## Ir4TiSc3 in P4/mmm
DFT (r2SCAN) results
V/N: 16 A^3/atom

## Ni3Cu2Pt2Rh in C2/m
DFT (r2SCAN) results
ρ_calc: 13.31 g/cm3
⟨d_NN⟩: 2.566 Å
unit-cell edge length a: 7.108 Å
unit cell dimension b: 7.522 Å
cell parameter along the c axis: 5.133 Å
angle between the a and c axes of the conventional cell: 133.6 degrees

## germanium selenide in Cm, Va_{Se}[0] defect (4-fold site), 30-atom host supercell
DFT-PBEsol results
calculated energy gap between occupied and unoccupied states: 0.060 eV

## Y2VAsO8 in I-4m2, neutral Y vacancy (site 1 of 2), 36-atom cell
BEEF-vdW results
calculated largest spacing between adjacent energy levels near the Fermi level: 3.038 eV
calculated energy gap between occupied and unoccupied states: 0.000 eV

## Ga2Y4O in I4/mmm
MACE-MPA-0 (machine-learned potential) results
c44: 30.40 GPa
ν (Hill average): 0.275
v_L (polycrystal): 4.799 km/s
S-wave velocity of the polycrystalline material: 2.672 km/s
θ_D^el: 310.8 K

## A15 AuV3
HSEsol results
density of states within about 0.4 eV of the Fermi energy: 0.841 states/eV per atom

## RuMo5Nb6(001) in Immm, 13.5-Å-thick slab
hybrid DFT (HSE06) results
calculated energy band gap: 0.0 eV

## HgCd3S4 in P-43m, Al_{Hg} defect, 1-in-4 replacement
DFT-PBEsol results
remark: doubtful
ΔE_sub: -1.4 eV